First-principles data

* triclinic Be2Sn2P2BiSb [P1]: AM05 (remark: doubtful: it includes the strain energy of another functional's geometry) mixing enthalpy with respect to Cc BeSnPBi and Cc BeSnPSb 1.132 meV/atom
* Be4Sn4P4Bi3Sb [P1]: AM05 (remark: doubtful: it includes the strain energy of another functional's geometry) mixing enthalpy with respect to Cc BeSnPBi and Cc BeSnPSb 1.114 meV/atom